Computed values

Q: What does DFT (PBEsol) give for a (11-20)-oriented surface of GaAlNAs (#160) (7.1 Å thick) (remark: doubtful: it includes the strain energy of another functional's geometry)?
A: The specific surface energy is 0.27 J m-2.

Q: What does optB88-vdW give for a (11-20)-oriented surface of NiFe (#187) (6.2 Å thick) (remark: doubtful: it includes the strain energy of another functional's geometry)?
A: The specific surface energy is 2.70 J m-2.

Q: What does PET-OMat-S (machine-learned potential) give for the (11-20) surface of CuZnSSe (P3m1) (7.6 Å film)?
A: The specific surface energy is 0.39 J m-2.

Q: What does DFT (PBEsol) give for a (100)-oriented surface of Hg$_2$In (#139) (3.7 Å thick)?
A: The specific surface energy is 0.49 J m-2.

Q: What does DFT (PBEsol) give for a (11-20)-oriented surface of InAlSb$_2$ (#160) (11.2 Å thick)?
A: The specific surface energy is 0.52 J m-2.

Q: What does PW91 give for the (001) surface of α-cristobalite GeO2 (P41212) (5.5 Å film) (remark: doubtful: it includes the strain energy of another functional's geometry)?
A: The specific surface energy is 1.41 J m-2.

Experiment gives the (111) surface of SrF2 (Fm-3m) a surface energy of 0.356 J/m² (single crystal, (111) face, cleavage).
Task: estimate the PBEsol+D3(BJ) result for a (111)-oriented surface of cubic strontium fluoride (#225) (10.0 Å thick).
Answer: specific surface energy 0.70 J m-2

Q: What does SevenNet-l3i5 (machine-learned potential) give for the (100) surface of NaMnP (P4/nmm) (7.5 Å film)?
A: The specific surface energy is 0.80 J m-2.

Task: estimate the MACE-MPA-0 (machine-learned potential) result for a (10-10)-oriented surface of tantalum mononitride (#194) (10.2 Å thick).
Answer: specific surface energy 1.89 J m-2

Q: What does DFT (PBE) give for a (010)-oriented surface of Bi$_4$PO$_4$Cl (#12) (7.7 Å thick) (remark: doubtful: it includes the strain energy of another functional's geometry)?
A: The specific surface energy is 0.47 J m-2.

Q: What does RPBE give for a (100)-oriented surface of tetragonal rutile vanadium dioxide (4.5 Å thick) (remark: doubtful: it includes the strain energy of another functional's geometry)?
A: The specific surface energy is 0.42 J m-2.

Task: estimate the PET-MAD-S 1.6 (machine-learned potential) result for the (110) surface of VMn (Pm-3m) (15.9 Å film).
Answer: specific surface energy 3.52 J m-2

Q: What does DFT (PBE) give for a (110)-oriented surface of Heusler MnNi$_2$Sn (#225) (8.4 Å thick) (remark: doubtful: it includes the strain energy of another functional's geometry)?
A: The specific surface energy is 1.15 J m-2.

Q: What does MACE-MPA-0+D3(BJ) (machine-learned potential) give for a (100)-oriented surface of t-hafnium dioxide (3.6 Å thick)?
A: The specific surface energy is 1.25 J m-2.

Task: estimate the CHGNet 0.3.0 (machine-learned potential) result for a (100)-oriented surface of ZrCuSi$_2$ (#129) (7.4 Å thick).
Answer: specific surface energy 1.31 J m-2

Q: What does PW91 give for a (110)-oriented surface of half-Heusler TiPtGe (10.5 Å thick) (remark: doubtful: it includes the strain energy of another functional's geometry)?
A: The specific surface energy is 1.95 J m-2.